## ZrTiPd2Si4 (Pm)
LDA results
remark: doubtful: it includes the strain energy of another functional's geometry
enthalpy of formation: -0.6 eV per atom

## monoclinic Ta3HfSi2Ge2 (Pm)
PBEsol results
enthalpy of formation: -0.4 eV per atom